compound & symmetry & functional & result \\
\hline
Sr3Ir2Zn3 & Cmcm & r2SCAN & main component V$_{zz}$ of the EFG tensor at Ir 11.0 ×10²¹ V/m²; EFG asymmetry (Ir) 0.95; absolute value of the nuclear quadrupole coupling constant of iridium 216 MHz; position of the highest-frequency peak in the iridium NQR spectrum 123 MHz \\
CaCu$_3$Ir$_4$O$_{12}$ & Im-3, #204 & r2SCAN & main component V$_{zz}$ of the EFG tensor at Ir 8.97 ×10²¹ V/m² \\
Ba$_6$PdPtIn & P312, #149 & r2SCAN & main component V$_{zz}$ of the EFG tensor at Pt -1.10 ×10²¹ V/m²; EFG asymmetry (Pt) 0.00 \\
CoRh$_2$Ir & I-4m2, #119 & r2SCAN & main component V$_{zz}$ of the EFG tensor at Ir 2.42 ×10²¹ V/m²; EFG asymmetry (Ir) 0.00 \\
Ce2Ir2Pb & P4/mbm & r2SCAN & main component V$_{zz}$ of the EFG tensor at Ir 26.8 ×10²¹ V/m²; EFG asymmetry (Ir) 0.34; absolute value of the nuclear quadrupole coupling constant of iridium 528 MHz; position of the highest-frequency peak in the iridium NQR spectrum 269 MHz \\
La2AuGa3Al4 & P-4m2 & r2SCAN & main component V$_{zz}$ of the EFG tensor at Au -21.2 ×10²¹ V/m²; EFG asymmetry (Au) 0.00 \\
SrNiIrP2 & I-4m2 & r2SCAN & main component V$_{zz}$ of the EFG tensor at Ir 2.09 ×10²¹ V/m²; EFG asymmetry (Ir) 0.00; absolute value of the nuclear quadrupole coupling constant of iridium 41.3 MHz; position of the highest-frequency peak in the iridium NQR spectrum 20.6 MHz \\
ScRhPtAu & Pmmm, #47 & r2SCAN & main component V$_{zz}$ of the EFG tensor at Pt -10.8 ×10²¹ V/m²; EFG asymmetry (Pt) 0.31; main component V$_{zz}$ of the EFG tensor at Au -10.0 ×10²¹ V/m²; EFG asymmetry (Au) 0.07; absolute value of the nuclear quadrupole coupling constant of gold 132 MHz; position of the highest-frequency peak in the gold NQR spectrum 66.3 MHz \\
Ca2Pd3PtGe4 & P-4m2 & r2SCAN & main component V$_{zz}$ of the EFG tensor at Pt 3.64 ×10²¹ V/m²; EFG asymmetry (Pt) 0.00 \\
Y$_6$AuBr$_{10}$ & P-1, #2 & r2SCAN+rVV10 & main component V$_{zz}$ of the EFG tensor at Au -3.87 ×10²¹ V/m²; EFG asymmetry (Au) 0.27; absolute value of the nuclear quadrupole coupling constant of gold 51.2 MHz; position of the highest-frequency peak in the gold NQR spectrum 25.9 MHz \\
Ti$_2$Rh$_5$Au & Pbam, #55 & r2SCAN & main component V$_{zz}$ of the EFG tensor at Au -6.63 ×10²¹ V/m²; EFG asymmetry (Au) 0.26 \\
FeAuO$_4$ & I4$_1$md, #109 & r2SCAN+U & main component V$_{zz}$ of the EFG tensor at Au -3.15 ×10²¹ V/m²; EFG asymmetry (Au) 0.66; absolute value of the nuclear quadrupole coupling constant of gold 41.6 MHz; position of the highest-frequency peak in the gold NQR spectrum 22.3 MHz \\
K3NaOs2O9 & P63/mmc & r2SCAN & main component V$_{zz}$ of the EFG tensor at Os -12.1 ×10²¹ V/m²; EFG asymmetry (Os) 0.97 \\
La6CoRh2Au & R3 & r2SCAN & main component V$_{zz}$ of the EFG tensor at Au -16.3 ×10²¹ V/m²; EFG asymmetry (Au) 0.00 \\
K$_2$HgMnCl$_6$ & P-1, #2 & r2SCAN+U+rVV10 & main component V$_{zz}$ of the EFG tensor at Hg 8.72 ×10²¹ V/m²; EFG asymmetry (Hg) 0.29 \\
MnPt12Sn3 & P4/mmm & r2SCAN & main component V$_{zz}$ of the EFG tensor at Mn -0.16 ×10²¹ V/m² \\
Sc4AuGa3 & Pmm2 & r2SCAN & main component V$_{zz}$ of the EFG tensor at Au 24.0 ×10²¹ V/m²; EFG asymmetry (Au) 0.32; absolute value of the nuclear quadrupole coupling constant of gold 318 MHz; position of the highest-frequency peak in the gold NQR spectrum 162 MHz \\
MgPtSi & Pnma, #62 & r2SCAN & main component V$_{zz}$ of the EFG tensor at Pt 23.1 ×10²¹ V/m²; EFG asymmetry (Pt) 0.29 \\
Rh$_{12}$IrPt$_3$ & P4/mmm, #123 & r2SCAN & main component V$_{zz}$ of the EFG tensor at Ir -1.97 ×10²¹ V/m²; EFG asymmetry (Ir) 0.00; absolute value of the nuclear quadrupole coupling constant of iridium 38.8 MHz; position of the highest-frequency peak in the iridium NQR spectrum 19.4 MHz \\
MoMnIr$_2$ & P4/mmm, #123 & r2SCAN & main component V$_{zz}$ of the EFG tensor at Ir 7.35 ×10²¹ V/m²; EFG asymmetry (Ir) 0.84; absolute value of the nuclear quadrupole coupling constant of iridium 145 MHz; position of the highest-frequency peak in the iridium NQR spectrum 80.6 MHz \\
Sc$_8$Au$_2$C$_3$N$_3$ & P-3m1, #164 & r2SCAN & main component V$_{zz}$ of the EFG tensor at Au 17.0 ×10²¹ V/m²; EFG asymmetry (Au) 0.00; absolute value of the nuclear quadrupole coupling constant of gold 225 MHz; position of the highest-frequency peak in the gold NQR spectrum 113 MHz \\
NbCoAu & Cmcm & r2SCAN & main component V$_{zz}$ of the EFG tensor at Au -12.9 ×10²¹ V/m²; EFG asymmetry (Au) 0.05; absolute value of the nuclear quadrupole coupling constant of gold 171 MHz; position of the highest-frequency peak in the gold NQR spectrum 85.4 MHz \\
Ca4Ag3Au2 & P-3m1 & r2SCAN & main component V$_{zz}$ of the EFG tensor at Au -13.8 ×10²¹ V/m²; EFG asymmetry (Au) 0.00; absolute value of the nuclear quadrupole coupling constant of gold 182 MHz; position of the highest-frequency peak in the gold NQR spectrum 91.2 MHz \\
Y$_2$Pd$_5$Pt & Pbam, #55 & r2SCAN & main component V$_{zz}$ of the EFG tensor at Pt -19.7 ×10²¹ V/m²; EFG asymmetry (Pt) 0.01 \\